Q: What does DD-PBE0 on HSE06 geometries give for Nb on Al's site in α-Al2O3 [R-3c] (charge 0, spin 1, about C3 symmetry, nucleus: Nb with 6 O at 2.04 to 2.13 Å, part of the defect and with the most spin) (remark: transition-metal guests' couplings missed their lab check; much of the isotropic part may be the PAW potential's error; the PAW potential put a test molecule's isotropic part far off; the orbital term is left out, and may be large)?
A: The isotropic HFCC of niobium-93 is -281 MHz.

Q: What does DD-r2SCAN give for a Zn dopant on a Si site (Zn_Si) in 4H-silicon carbide [P6_3mc] (at a hexagonal (h) Si lattice site, total spin moment 1 μB in the -1 charge state and 0 μB in the -2 charge state) (remark: such barriers missed their lab check, and real ones can be far lower)?
A: The ΔE_b for electron capture, q = -1 (classical, from potential energy curves along the configuration coordinate) is 1.27 eV, the ΔE_b for e⁻ capture (Marcus), initial charge state -1 is 1.83 eV and the Marcus hole-capture barrier, q = -2 is 0.67 eV.

Q: What does optB88-vdW//rev-vdW-DF2 give for the elementary step CH3CHCH* → CH3CCH* + H* on the Al/Cu-terminated θ-CuAl2(101) surface (remark: the same calculation in rev-vdW-DF2 missed its lab check)?
A: The barrier height from the adsorbed reactant to the transition state is 1.25 eV.

Task: estimate the DFT-HSE06 result for C on Te's site beside a vacancy of Te across the layer in free-standing monolayer 2H-MoTe2 (remark: not checked against measurements).
Answer: pair binding energy for neutral defects (positive if bound) 1.48 eV

Q: What does DFT-PBEsol give for a 4-atom Zn cluster on Rh(111) (lowest heaped or upright form)?
A: The shortest intracluster Zn–Zn distance is 2.50 Å, the distance to the nearest surface Rh atom is 2.47 Å, the overall charge state of the cluster from Bader charge analysis is 0.78 e, the cluster-projected net spin moment, Hirshfeld scheme is 0.0 μB and the cluster–support adhesion energy, E_adh (gas-phase cluster fixed in the adsorbed geometry as reference, positive for binding) is 5.94 eV.

Q: What does DFT-r2SCAN give for a Zn atom (bonded to 4 O; 3.64 Å from the defect) at an O vacancy holding two H (charge +2; as one H on metal and a hydroxyl; the missing O was bonded to 2 Ga and 1 Zn; nearest metals Ga at 1.7 Å, Zn at 2.0 Å, Ga at 2.5 Å, Zn at 2.9 Å and Ga at 3.1 Å) in amorphous GaZnO_x (Ga/Zn = 2/1) (remark: not checked against measurements; a learned potential made the glass; includes a lasting rearrangement of the glass; without the cell's charged background, about 0.2 eV higher per unit of positive charge; with the core hole its sign may differ)?
A: The Zn 1s binding energy shift in the initial-state approximation, relative to the Zn mean in the pristine film is -0.01 eV and the initial-state Zn 1s core-level binding energy shift relative to the same atom in the defect-free structure is -0.04 eV.

Q: What does rev-vdW-DF2 give for an ordered monolayer of the phosphonic acid C7H9O3P (R-PO(OH)2 → RPO3H* + H*, R = benzyl, H* on a surface anion) on pristine (-111) facet of monoclinic-phase ZrO2 (4.51 molecules/nm², 2 per cell) (remark: this kind of calculation missed its lab check; such changes were mostly too negative; a proton has passed between the heads, so the equation gives their average form)?
A: The change in work function after coating, taken as the vacuum-level step with band bending neglected is -0.84 eV.

Task: estimate the DFT-r2SCAN result for an O atom (bonded to 4 In; to 3 In without the defect; 3.03 Å from the defect) at an O vacancy (charge +2; the missing O was bonded to 3 In; nearest metals In at 1.9 Å, In at 2.0 Å, In at 2.2 Å, In at 3.7 Å and In at 3.9 Å) in amorphous InZnO_x (In/Zn = 5/1) (remark: such values missed their lab check; a learned potential made the glass).
Answer: C_Q (e²qQ/h) of ¹⁷O 1.53 MHz and η_Q 0.74